First-principles data

| compound | symmetry | case | theory | remark | result |
|---|---|---|---|---|---|
| 2H-MoS2 | P63/mmc | Ce on Mo's site | r2SCAN+rVV10 with HSE06 band edges | such peaks were too low in GaN; not checked against measurements | vertical emission energy for radiative hole capture by the -2 state 0.78 eV |
| orthorhombic Ta3N5 | Cmcm | Cu_Ta, 8f site, 6-fold N coordination, ⟨d⟩ = 2.09 Å | r2SCAN with HSE06 band edges | such peaks were too low in GaN; this method missed its lab check on levels | vertical emission energy for radiative hole capture by the +1 state 0.70 eV |
| YAG (Y3Al5O12) | Ia-3d | Ge on Y's site | r2SCAN with HSE06 band edges | such peaks were too low in GaN; this method missed its lab check on levels | vertical emission energy for radiative hole capture by the -1 state 1.87 eV |
| h-BN | - | O_N | r2SCAN+rVV10 with HSE06 band edges + a polaron self-interaction correction | such peaks were too low in GaN; this method missed its lab check on levels | vertical emission energy for radiative hole capture by the 0 state 2.66 eV |
| orthorhombic ordered Hf0.5Zr0.5O2 | Cmmm | Mg_i | r2SCAN with HSE06 band edges + a polaron self-interaction correction | a lower state may be missing; such peaks were too low in GaN | vertical emission energy for radiative hole capture by the +1 state 3.83 eV |
| hafnon (HfSiO4) | - | B_Si | r2SCAN with HSE06 band edges + a polaron self-interaction correction | a charge may not be stable; such peaks were too low in GaN; this method missed its lab check on levels | photoluminescence peak energy for radiative recombination of a conduction-band electron with the defect in charge state 0 4.42 eV |
| wurtzite CdS | P63mc | Mo_Cd | r2SCAN+rVV10 with HSE06 band edges | such peaks were too low in GaN | vertical emission energy for radiative hole capture by the +1 state 0.92 eV |
| YAl3N4 | Cm | P on Al's site, an ordered alloy, on the 2a site with 4 N neighbours at a mean 1.96 Å | r2SCAN with HSE06 band edges | a charge may not be stable; such peaks were too low in GaN | vertical emission energy for radiative hole capture by the -3 state 2.16 eV |
| GaP | - | C_Ga | r2SCAN with HSE06 band edges | such peaks were too low in GaN; this method missed its lab check on levels | photoluminescence peak energy for radiative recombination of a conduction-band electron with the defect in charge state +1 0.92 eV |
| orthorhombic ZrO2 | Pca21 | Ba_Zr | r2SCAN with HSE06 band edges + a polaron self-interaction correction | such peaks were too low in GaN | photoluminescence peak energy for radiative recombination of a conduction-band electron with the defect in charge state -1 2.80 eV |
| AlN | - | Nb_Al | r2SCAN with HSE06 band edges | such peaks were too low in GaN | vertical emission energy for radiative hole capture by the +1 state 2.13 eV |
| α-quartz SiO2 | P3221 | Br on O's site | r2SCAN with HSE06 band edges | a charge may not be stable; such peaks were too low in GaN; this method missed its lab check on levels | vertical emission energy for radiative hole capture by the 0 state 2.53 eV |
| rhombohedral GaInZnO4 | R3m | F_i | r2SCAN with HSE06 band edges + a polaron self-interaction correction | a lower state may be missing; such peaks were too low in GaN | photoluminescence peak energy for radiative recombination of a conduction-band electron with the defect in charge state 0 1.01 eV |
| HfO2 | Pca21 | interstitial Co | r2SCAN with HSE06 band edges | a lower state may be missing; such peaks were too low in GaN | photoluminescence peak energy for radiative recombination of a conduction-band electron with the defect in charge state +2 2.27 eV |
| tetragonal perovskite TiBaO3 | - | Cr_Ba | r2SCAN with HSE06 band edges | the perfect host is probably unstable at 0 K; such peaks were too low in GaN; this method missed its lab check on levels | photoluminescence peak energy for radiative recombination of a conduction-band electron with the defect in charge state +2 0.93 eV |
| ceria (CeO2) | Fm-3m | W_i | r2SCAN with HSE06 band edges | a lower state may be missing; an unsure finite-size correction; a charge may not be stable; such peaks were too low in GaN | vertical emission energy for radiative hole capture by the +3 state 1.45 eV |